DFT results

| compound | space group | system | functional | remark | result |
|---|---|---|---|---|---|
| K2BaCd2Te4 | C2/m, No. 12 | - | SevenNet-0 (machine-learned potential) | - | volume 40 Å³/atom |
| Mn7RuN8 | P4/mmm, No. 123 | long dopant–dopant distance | PBEsol | not the ground state | density of states within about 0.4 eV of the Fermi level 0.654 states/eV per atom; spin polarisation near the Fermi level -11.17 %; net spin moment of the cell 40.08 μB; largest spin moment on one atom 2.595 μB; interaction energy of the pair (negative for attraction) -0.068 eV |
| Co3Tl2O8 | C2/m | - | PET-OMat-S (machine-learned potential) | - | elastic Debye temperature 392.8 K |
| Hf3ZrS7Te | Pm, No. 6 | - | r2SCAN | doubtful: the average over energy may be far from the value at the Fermi level itself, and can even change the other way | density of states within about 0.4 eV of the Fermi level 0.119 states/eV per atom |